DFT results

Compound & Space group & Case & Functional & Remark & Result \\
\hline
ZnBeO$_2$ & #122 & temperature: 300 & Boltzmann equation in r2SCAN & - & r2SCAN BTE lattice thermal conductivity at room temperature, averaged over x, y and z 26.74 W/m-K; smallest principal value of the lattice thermal conductivity tensor at room temperature from the Boltzmann transport equation with r²SCAN 23.44 W/m-K; ratio of largest to smallest principal lattice thermal conductivity at room temperature from the phonon Boltzmann equation at the r²SCAN level 1.21; r2SCAN BTE mode-averaged phonon linewidth normalized by frequency at room temperature 0.90 %; relative coherence contribution to the lattice thermal conductivity at room temperature (BTE, r2SCAN) 1.14 % \\
Lu7ThV5Re2OsB32 & Pm & - & HSE06 & the magnetic order is undecided & maximum magnetic moment on an individual atom 1.21 μB; net magnetization 0.00 T \\
LaRhC$_2$ & #76 & - & HSE06 & - & theoretical band gap 0.2 eV \\
Mg6CuAg2In2Al & P4/mmm & - & r2SCAN & - & incompressibility 59 GPa \\